Simulation summary

Task: estimate the r2SCAN result for NiPtZnIn in F-43m, cubic.
Answer: Ni–In nearest-neighbor distance 2.68 Å, Ni–Zn nearest-neighbor distance 2.68 Å and Pt–Zn nearest-neighbor distance 2.68 Å

Task: estimate the r2SCAN result for Ba12Ir2Au5 in C2/m, monoclinic.
Answer: Ba–Ir nearest-neighbor distance 2.97 Å and Ba–Au nearest-neighbor distance 3.21 Å

Task: estimate the r²SCAN+U result for NaLi2PuCl8 in P-1, triclinic.
Answer: Li–Cl nearest-neighbor distance 2.29 Å, Pu–Cl nearest-neighbor distance 2.50 Å and Na–Cl nearest-neighbor distance 2.67 Å

Task: estimate the r2SCAN result for NaBe2InF8 in C2/m, monoclinic.
Answer: Be–F nearest-neighbor distance 1.47 Å, In–F nearest-neighbor distance 2.07 Å and Na–F nearest-neighbor distance 2.20 Å

Q: What does r2SCAN give for Ag4Au3Zn4 in Imm2, orthorhombic?
A: The Au–Zn nearest-neighbor distance is 2.54 Å and the Ag–Zn nearest-neighbor distance is 2.61 Å.

Task: estimate the r2SCAN result for Mg4Pt7Ga6 in Im-3m, cubic.
Answer: Pt–Ga nearest-neighbor distance 2.53 Å and Mg–Pt nearest-neighbor distance 2.89 Å

Q: What does r2SCAN give for ordered Ba0.5Sr1.5Mg in P4mm, tetragonal?
A: The Sr–Mg nearest-neighbor distance is 3.61 Å and the Ba–Mg nearest-neighbor distance is 3.76 Å.

Q: What does r²SCAN+U give for Ag5Cr2F12 in C2/m, monoclinic?
A: The Cr–F nearest-neighbor distance is 1.87 Å and the Ag–F nearest-neighbor distance is 2.14 Å.

Q: What does r2SCAN give for YMn12C6 in R-3m, rhombohedral?
A: The Mn–C nearest-neighbor distance is 2.03 Å and the Y–C nearest-neighbor distance is 2.98 Å.

Task: estimate the r2SCAN result for Na2Cd2OsO6 in C2/m, monoclinic.
Answer: Os–O nearest-neighbor distance 1.92 Å, Cd–O nearest-neighbor distance 2.27 Å and Na–O nearest-neighbor distance 2.35 Å

Q: What does r2SCAN give for SmCo9Si2 in I41/amd, tetragonal?
A: The shortest Co–Co distance is 2.33 Å, the Co–Si nearest-neighbor distance is 2.35 Å and the Sm–Co nearest-neighbor distance is 3.05 Å.

Task: estimate the r2SCAN result for CaMgPuO6 in P-31c, trigonal.
Answer: Pu–O nearest-neighbor distance 1.96 Å, Mg–O nearest-neighbor distance 2.07 Å and Ca–O nearest-neighbor distance 2.38 Å

Q: What does r2SCAN give for CrFeRuGe in F-43m, cubic?
A: The Cr–Fe nearest-neighbor distance is 2.53 Å, the Cr–Ru nearest-neighbor distance is 2.53 Å and the Fe–Ge nearest-neighbor distance is 2.53 Å.

Q: What does r2SCAN give for Y4IrInGe4 in C2/m, monoclinic?
A: The Ir–Ge nearest-neighbor distance is 2.47 Å, the shortest Ge–Ge distance is 2.61 Å, the In–Ge nearest-neighbor distance is 2.85 Å and the Y–Ge nearest-neighbor distance is 2.92 Å.

Q: What does r2SCAN give for PbZn(SO4)2 in R-3?
A: The S–O nearest-neighbor distance is 1.48 Å, the Zn–O nearest-neighbor distance is 2.09 Å and the Pb–O nearest-neighbor distance is 2.80 Å.

Q: What does r²SCAN+rVV10 give for KNbOBr2Cl2 in C2, monoclinic?
A: The Nb–O nearest-neighbor distance is 1.76 Å, the Nb–Cl nearest-neighbor distance is 2.39 Å, the Nb–Br nearest-neighbor distance is 2.55 Å and the K–Cl nearest-neighbor distance is 3.21 Å.

Task: estimate the r2SCAN result for CaLaIr2Zn in Imm2, orthorhombic.
Answer: Ir–Zn nearest-neighbor distance 2.62 Å, La–Ir nearest-neighbor distance 3.01 Å and Ca–Ir nearest-neighbor distance 3.02 Å

Task: estimate the r2SCAN result for V5WRu2 in I4/mmm, tetragonal.
Answer: V–Ru nearest-neighbor distance 2.60 Å, shortest V–V distance 2.60 Å and V–W nearest-neighbor distance 2.60 Å

Q: What does r2SCAN give for Ba4MgPu3O12 in C2/m, monoclinic?
A: The Pu–O nearest-neighbor distance is 2.08 Å, the Mg–O nearest-neighbor distance is 2.15 Å and the Ba–O nearest-neighbor distance is 2.74 Å.

Q: What does r²SCAN+rVV10 give for KHg5Br11 in C2/m, monoclinic?
A: The Hg–Br nearest-neighbor distance is 2.46 Å and the K–Br nearest-neighbor distance is 3.37 Å.

Q: What does r2SCAN give for Fe4Ir2GaGe in P-4m2, tetragonal?
A: The Fe–Ir nearest-neighbor distance is 2.55 Å, the Ir–Ge nearest-neighbor distance is 2.55 Å, the shortest Fe–Fe distance is 2.56 Å and the Fe–Ga nearest-neighbor distance is 2.56 Å.

Q: What does r²SCAN+rVV10 give for RbKPtP2 in Cmcm, orthorhombic?
A: The shortest P–P distance is 2.18 Å, the Pt–P nearest-neighbor distance is 2.41 Å, the K–P nearest-neighbor distance is 3.27 Å and the Rb–P nearest-neighbor distance is 3.40 Å.

Q: What does r2SCAN give for perovskite-type RbNbO3 in Amm2, orthorhombic?
A: The Nb–O nearest-neighbor distance is 1.85 Å and the Rb–O nearest-neighbor distance is 2.81 Å.

Q: What does r²SCAN+rVV10 give for Pb3CuO4 in Cmcm, orthorhombic?
A: The Cu–O nearest-neighbor distance is 1.90 Å and the Pb–O nearest-neighbor distance is 2.28 Å.